Calculated properties

Ti2Nb3N5 (P-6m2) was studied in r2SCAN meta-GGA, where its density of states within about 0.2 eV of the Fermi level equals 0.487 states/eV per atom. Within DFT (PBEsol), rhombohedral Hf$_{2}$Nb$_{2}$TiC$_{5}$ (R3m) is found to have a density of states within about 0.2 eV of the Fermi level of 0.295 states/eV per atom. cubic ordered Ga$_{0.5}$Al$_{0.5}$ (Pm$\bar{3}$m) was studied in AM05, where its density of states within about 0.2 eV of the Fermi level equals 0.403 states/eV per atom and its mean Fermi velocity equals 16.08 10⁵ m/s. Within DFT-LDA, trigonal SbTaC$_{2}$ (P3m1) is found to have a density of states within about 0.2 eV of the Fermi level of 0.443 states/eV per atom. A 2D sheet of zirconium hafnium tin telluride (Zr2HfSnTe8) (under an in-plane biaxial strain of +0.8%) was studied in DFT (PBEsol) (remark: doubtful), where its density of states within about 0.2 eV of the Fermi level equals 0.318 states/eV per atom. Within PW91, orthorhombic CuAlSe$_{2}$ (Amm2) (under biaxial strain of +2% in the (001) plane) is found to have a density of states within about 0.2 eV of the Fermi level of 0.224 states/eV per atom and a mean Fermi velocity of 7.918 10⁵ m/s. Within DFT (PBE), monoclinic CoRuNi$_{2}$Ge$_{4}$ (Pm) is found to have a density of states within about 0.2 eV of the Fermi level of 0.406 states/eV per atom. rhombohedral TaMoCSi (R3m) was studied in SCAN, where its density of states within about 0.2 eV of the Fermi level equals 0.776 states/eV per atom and its mean Fermi velocity equals 3.906 10⁵ m/s. Within revPBE, monoclinic V$_{2}$TaNbC$_{4}$ (C2/m) is found to have a density of states within about 0.2 eV of the Fermi level of 0.424 states/eV per atom. rhombohedral InGaPSb (R3m) (uniaxial [0001] strain of +2.25%) was studied in DFT-LDA, where its density of states within about 0.2 eV of the Fermi level equals 0.180 states/eV per atom and its mean Fermi velocity equals 4.063 10⁵ m/s. Within DFT-LDA, trigonal Co$_{3}$Cu$_{2}$ (P$\bar{3}$m1) (uniaxial [0001] strain of +3.6%) is found to have a density of states within about 0.2 eV of the Fermi level of 0.711 states/eV per atom, a spin polarisation near the Fermi level of -52.30 % and a largest spin moment on one atom of 1.629 μB. delafossite PdCoO2 (R-3m) (+2.4% uniaxial strain along [11-20]) was studied in PW91 (remark: doubtful), where its density of states within about 0.2 eV of the Fermi level equals 0.191 states/eV per atom.